r²SCAN+rVV10 gives KCoI₄ in P4/nbm a magnetic moment per atom of 0.00 μ_B/atom.
r²SCAN+rVV10 predicts that LaZrI₆ in P2/m has a magnetic moment per atom of 0.00 μ_B/atom.
r2SCAN meta-GGA predicts that TaVSi in P4/nmm has a magnetic moment per atom of 0.00 μ_B/atom.
DFT (PBE) predicts that ScNbCo₂Sb₂ in I-42d has a magnetic moment per atom of 0.00 μ_B/atom.
r2SCAN meta-GGA gives GaTaO₃ in R3m a magnetic moment per atom of 0.00 μ_B/atom.
DFT (PBE) gives Ba₂GdTaO₆ in I4/m a magnetic moment per atom of 0.70 μ_B/atom.
r2SCAN meta-GGA gives ReFe3Si2 in P-3m1 a magnetic moment per atom of 0.00 μ_B/atom.
r²SCAN+U gives CuFeO(PO₄) in C2/c a magnetic moment per atom of 0.00 μ_B/atom.
r²SCAN+rVV10 predicts that PtI₄ in Fdd2 (remark: the magnetic order is undecided) has a magnetic moment per atom of 0.07 μ_B/atom.
r²SCAN+rVV10 predicts that CuAuSeS3 in P21/m has a magnetic moment per atom of 0.00 μ_B/atom.
r2SCAN meta-GGA predicts that BaPdH6 in R-3m has a magnetic moment per atom of 0.00 μ_B/atom.
r2SCAN meta-GGA predicts that CsRbBi₂O₄ in C2 has a magnetic moment per atom of 0.00 μ_B/atom.
r²SCAN+rVV10 gives RbPbSb in P-4m2 a magnetic moment per atom of 0.00 μ_B/atom.
r2SCAN meta-GGA predicts that Lu₆MoSb₂ in P-62m has a magnetic moment per atom of 0.00 μ_B/atom.
r2SCAN meta-GGA gives Ba₂CoFeO₅ in Pma2 a magnetic moment per atom of 0.00 μ_B/atom.
r2SCAN meta-GGA gives FeCoIr₂ in P2/m a magnetic moment per atom of 0.00 μ_B/atom.